clean Si(111)-2×2 with adatoms, band of the antisymmetric deformation of SiH3 bonded to Si (2 modes per cell) at the reacting site after the step SiH4(g) → SiH3* + H* (at an adatom and the nearest rest atom (bare Si and bare Si)), 1.5 nm² cell; DFT-PBEsol (remark: not checked against measurements; the product may have lower forms; rough, from few k-points); IR intensity per cell summed over both in-plane directions: 150 km/mol